First-principles data

Task: estimate the HSE06 result for CsScHfO4 (I-4).
Answer: computed VBM–CBM gap 5.41 eV